DFT results

1. K4Ca2Cd2Bi3Sb (Fmm2): PBEsol volume 34.9 Å³ per atom